Simulation summary

Calculations on Rb2Ga2B2P4O16(OH)2 (P-1) with r2SCAN yield a magnetic moment per atom of 0.00 μB/atom.
With r2SCAN, we obtain for Zn3CoSc4 (P4/mmm) a magnetic moment per atom of 0.00 μB/atom.
Calculations on YAl7V24O72 (P-1) with r2SCAN yield a magnetic moment per atom of 0.00 μB/atom.
With r2SCAN, we obtain for Cu2CdSiSe4 (I-42m) a magnetic moment per atom of 0.00 μB/atom.
With r2SCAN, we obtain for Co15B16As (Cm) (remark: the magnetic order is undecided) a magnetic moment per atom of 0.02 μB/atom.
With r2SCAN, we obtain for Cu2Sb-type AlMnGe a magnetic moment per atom of 0.79 μB/atom. In experiments on it, the saturation moment per atom is 0.567 μB (Cu2Sb type, spontaneous moment).
Calculations on SrSiN2 (P21/c) with r2SCAN+rVV10 yield a magnetic moment per atom of 0.00 μB/atom.
Calculations on SnZn2GeN4 (Pmn2_1) with HSE06 yield a magnetic moment per atom of 0.00 μB/atom.